DFT results

DD-r²SCANH with spin-orbit coupling gives KLaSiO4 (space group Pnma) a calculated band gap of 8.11 eV. HSE gives orthorhombic Sm3InS6 (space group Pnnm, #58) (remark: 4f levels left out) a calculated band gap of 1.75 eV.